Simulation summary

Ba3Ac (P63/mmc), Y substituting for Ba, 1 in 18 | DFT-PBEsol | DOS within ~0.4 eV of E_F 1.670 states/eV per atom
AlCo2Nb (P4/mmm, tetragonal), (1 1 0)-oriented surface, 7.9 Å thick | DFT-PBE | average nearest-neighbor distance 2.500 Å | film thickness (nucleus to nucleus) 6.222 Å | minimum interatomic distance 2.437 Å
MnBi2Se4 (P-1), neutral Se vacancy (site 3 of 4), 28-atom cell | DFT-r2SCAN (remark: not the ground state) | total spin magnetic moment of the cell 20 μB | largest atomic spin magnetic moment 4.282 μB
Nb2LiNaO6 (R3, rhombohedral), magnesium-for-lithium substitution (Mg_Li), 1 of 4 replaced | MACE-MPA-0+D3(BJ) (machine-learned potential) | energy of substitution -1.46 eV
AlBP2 (P3m1, trigonal) | HSE06@PBE | calculated minimum direct energy gap 2.096 eV
CeLaCl6 (P-6, hexagonal) | r2SCAN0 | calculated energy gap between occupied and unoccupied states 5.378 eV | largest atomic spin magnetic moment 0.977 μB
SnGeTe2 (Cm, monoclinic), (0 1 0)-oriented surface, 6.4 Å thick | DFT-r2SCAN | conduction band minimum below the vacuum level 4.16 eV
Al2GaP3 (Cm, monoclinic), zinc-for-gallium substitution (Zn_Ga) (site 2 of 2), 12.5% Zn doping | DFT (LDA) | calculated largest energy gap near the Fermi level 1.478 eV | calculated energy gap between occupied and unoccupied states 0.000 eV